We ran DD-r²SCANH on Ag3CuCl4 (I-42m) (+1.2% biaxial strain in the (100) plane) and found that its computed smallest valence-to-conduction band gap at the same k-point is 3.103 eV.

We ran DD-RSH-CAM on orthorhombic beryllium silicon nitride (Pna21) (+1.6% isotropic strain within the (001) plane) and found that its computed smallest valence-to-conduction band gap at the same k-point is 7.841 eV.

We ran M06-SX on ZrHf2S2Se4 (P3m1) and found that its computed smallest valence-to-conduction band gap at the same k-point is 2.083 eV.

When CdHgBe2Te4 (P3m1) is calculated with r²SCAN, the computed smallest valence-to-conduction band gap at the same k-point is 0.941 eV.